First-principles data

1. Sr11In3Al4 (space group Fm-3m, no. 225), neutral vacant Sr site (14-fold site), 36-atom cell: WC density of states within about 0.4 eV of the Fermi level 0.676 states/eV per atom
2. Fe5Ni2 (space group C2/m, no. 12): MACE-MPA-0 (machine-learned potential) lowest optical phonon at the zone centre (negative if imaginary) 100.8 cm⁻¹